Calculated properties

Sr3TaTi2O9 (space group P-3m1); rev-vdW-DF2; density of states within about 0.4 eV of the Fermi level 0.200 states/eV per atom
TaSnSSe₃, Bi_Se (next to 1 Sn and 2 Ta) in a sheet, 16.7% Bi substitution; HSE06 hybrid DFT; density of states within about 0.4 eV of the Fermi level 0.208 states/eV per atom
Ta₃WS₇Se (space group Cm), N_S (site 6 of 7), 1/21 substitution; r2SCAN+rVV10; density of states within about 0.4 eV of the Fermi level 0.434 states/eV per atom
CoNi₂Cu₃Al₆ (space group Cmmm), neutral Al_Cu (next to 8 Al, 3 Cu and 3 Ni), 24-site supercell; r2SCAN+rVV10; density of states within about 0.4 eV of the Fermi level 0.226 states/eV per atom; spin polarisation near the Fermi level -14.26 %; net spin moment of the cell 1.323 μB; largest spin moment on one atom 0.791 μB
HfTi₇N₈ (space group C2/m), Zr_Ti (site 4 of 4), 1/21 substitution; r2SCAN+SOC; density of states within about 0.4 eV of the Fermi level 0.410 states/eV per atom
Mg₂Ni₃In₃ (space group P6₃/mcm), Cd_In, 1/12 substitution; HSE06 hybrid DFT; density of states within about 0.4 eV of the Fermi level 0.291 states/eV per atom
TiSn₃S₆Te₂ (space group P3m1), neutral Teᵢ, 36-site supercell; rVV10 (remark: doubtful: the cells may differ in a second way, such as a distortion that only some of them made, so their differences needn't come from the stated change); density of states within about 0.4 eV of the Fermi level 0.421 states/eV per atom
Ti2V2C3N (space group R-3m); BEEF-vdW; density of states within about 0.4 eV of the Fermi level 0.459 states/eV per atom
L12 TiIr₃, As_Ir, 1/24 substitution; r2SCAN+SOC; density of states within about 0.4 eV of the Fermi level 0.574 states/eV per atom
TiHfCN (space group P4/mmm), neutral Ti vacancy, 32-atom cell; DFT (PBEsol); density of states within about 0.4 eV of the Fermi level 0.238 states/eV per atom
YAu₂Si₂ (space group I4/mmm), As_Si, 1/10 substitution; LAK; density of states within about 0.4 eV of the Fermi level 0.217 states/eV per atom
Pd2InSb (space group P-6m2), Bi substituting for Sb, 1 in 8; DFT (PBEsol); density of states within about 0.4 eV of the Fermi level 0.470 states/eV per atom
cubic titanium trialuminide; DFT-LDA; density of states within about 0.4 eV of the Fermi level 0.560 states/eV per atom
tetragonal Nb₄N₃, Ag_Nb (5-fold site), 1/20 substitution; r2SCAN+SOC; density of states within about 0.4 eV of the Fermi level 0.390 states/eV per atom
Pt₄AuZn₃ (space group Fmmm); DFT (PBEsol) (remark: doubtful: it relaxed to a cell whose proportions differ from the given one's by over 8%); density of states within about 0.4 eV of the Fermi level 0.333 states/eV per atom
Y₂Nb₂C₃ (space group P-1), neutral Nbᵢ, 35-site supercell; r2SCAN meta-GGA; density of states within about 0.4 eV of the Fermi level 0.434 states/eV per atom
Co₇Ge₄ (space group P-6m2), Pt_Co (site 1 of 4), 1/21 substitution; TM; density of states within about 0.4 eV of the Fermi level 0.995 states/eV per atom; spin polarisation near the Fermi level -33.54 %; net spin moment of the cell 12.57 μB; largest spin moment on one atom 1.160 μB
Pt₇Cu₂ (space group P-31m); r2SCAN meta-GGA; density of states within about 0.4 eV of the Fermi level 1.052 states/eV per atom; shear modulus (Hill average) 79.43 GPa; Young's modulus (Hill average) 215.3 GPa; elastic constant C11 397.3 GPa; elastic constant C12 189.9 GPa; elastic constant C13 173.7 GPa
La3Pt4 (space group R-3), Co substituting for Pt (site 2 of 3), 1 in 16; HSE06 hybrid DFT; density of states within about 0.4 eV of the Fermi level 0.382 states/eV per atom
MnFe₂PtNi₂ (space group Pm), Li_Ni (next to 6 Fe, 2 Mn, 3 Ni and 1 Pt), 8.33% Li substitution; HSE06 hybrid DFT; density of states within about 0.4 eV of the Fermi level 0.321 states/eV per atom; spin polarisation near the Fermi level -35.76 %; net spin moment of the cell 70.5 μB; largest spin moment on one atom 3.973 μB
indium(III) antimonide-IV (space group Cmcm), Bi_In (site 2 of 2), 1/12 substitution; r2SCAN meta-GGA (remark: doubtful: this method may have relaxed the cell to another structure than the given one); density of states within about 0.4 eV of the Fermi level 0.367 states/eV per atom
Ca2ScRh7P3 (space group I-4m2), La substituting for Ca, 1 in 4; MS-B86bl; density of states within about 0.4 eV of the Fermi level 0.602 states/eV per atom
V₄AuCuC₂ (space group P-6m2), Pt_Cu, 1/4 substitution; r2SCAN+rVV10; density of states within about 0.4 eV of the Fermi level 0.603 states/eV per atom
AlSbSe₄ (space group C2/m), neutral Seᵢ, 36-site supercell; DFT-LDA; density of states within about 0.4 eV of the Fermi level 0.406 states/eV per atom
In4HgSeTe2 (space group P2/m), Ga substituting for Hg, 1 in 4; DFT-LDA; density of states within about 0.4 eV of the Fermi level 0.349 states/eV per atom
PbSnSe₃ (space group C2); SG4; density of states within about 0.4 eV of the Fermi level 0.255 states/eV per atom
Sc₃Si₅ (space group P31m), Ga_Si (6-fold site), 1/15 substitution; DFT-LDA; density of states within about 0.4 eV of the Fermi level 0.351 states/eV per atom
Zr₄RuRh (space group P4/mmm), neutral Va_Rh, 24-site supercell; r2SCAN meta-GGA; density of states within about 0.4 eV of the Fermi level 0.806 states/eV per atom
Sc₅Rh₄Sn (space group P4/mmm), neutral Rh_Sn, 40-site supercell; DFT (PBEsol); density of states within about 0.4 eV of the Fermi level 0.458 states/eV per atom
TiHfTaSe6 (space group P1), neutral Ta vacancy, 36-atom cell; rVV10; density of states within about 0.4 eV of the Fermi level 0.298 states/eV per atom
AgRhF₅ (space group C2/c); r2SCAN meta-GGA; density of states within about 0.4 eV of the Fermi level 0.453 states/eV per atom; spin polarisation near the Fermi level -67.45 %; largest spin moment on one atom 0.421 μB
Ti₃MnRh₂ (space group P4/mmm), W_Ti (14-fold site), 1/12 substitution; LDA (VWN); density of states within about 0.4 eV of the Fermi level 0.945 states/eV per atom